First-principles data

| Compound | Space group | Method | DOS near EF (about ±0.4 eV) [states/eV per atom] |
|---|---|---|---|
| ordered In₀.₅Ga₀.₅P | #166 | r2SCAN+D3(BJ) | 0.422 |